First-principles data

vdW-DF3-opt1 gives a (010)-oriented NbRu2NiAl2 surface (No. 38) (thickness t = 4.2 Å) a density of states within about 0.2 eV of the Fermi level of 0.722 states/eV per atom.
DFT-PBEsol predicts that a neutral missing aluminum atom in Ga2Al3BN6 (No. 146) (supercell of 48 atoms) has a net spin moment of the cell of 3 μB and a largest spin moment on one atom of 0.458 μB.
PET-OMAD-S (machine-learned potential) gives a (100)-oriented Ca2Mg5Y surface (No. 139) (thickness t = 10.7 Å) a surface energy of 0.6 J/m².
DFT (LDA) gives a (010)-oriented Y2BiSbO8 surface (No. 65) (thickness t = 3.6 Å) an electron affinity of 5.4 eV.
DFT-PBEsol predicts that a neutral missing oxygen atom (next to 3 Mg and 1 Sn) in Mg3CdSn2O8 (No. 44) (supercell of 28 atoms) has a calculated widest gap near the Fermi level of 1.206 eV and a calculated gap between filled and empty levels of 1.206 eV.
hybrid DFT (HSE06) predicts that a (101)-oriented Y3Ag2In surface (No. 123) (thickness t = 10.3 Å) has a calculated band gap of 0.0 eV.
hybrid DFT (HSE06) gives Sr2Pd2In3 (No. 12) a density of states within about 0.2 eV of the Fermi level of 0.393 states/eV per atom.
HSE12s+SOC gives a (001)-oriented RbSbO2 surface (No. 15) (thickness t = 4.7 Å) (remark: doubtful: it includes the strain energy of another functional's geometry) a surface energy of 0.2 J/m².
hybrid DFT (HSE06) predicts that Sr2Ag2ZrS5 (No. 12) has a calculated widest gap near the Fermi level of 1.161 eV and a calculated gap between filled and empty levels of 1.161 eV.
DFT-PBEsol gives Ba2Bi2O2Te3 (No. 12) a formation energy of -1.4 eV per atom.
hybrid DFT (HSE06) gives a neutral missing sulfur atom (site 6 of 7) in Be3CdZn3S7 (No. 160) (supercell of 42 atoms) a calculated widest gap near the Fermi level of 2.987 eV and a calculated gap between filled and empty levels of 2.987 eV.
hybrid DFT (HSE06) predicts that zinc at the gallium position (site 1 of 4) in Ga2AlNP2 (No. 8) (substitution level 1/12) (remark: doubtful: it includes the strain energy of another functional's geometry) has a substitution energy of 0.9 eV.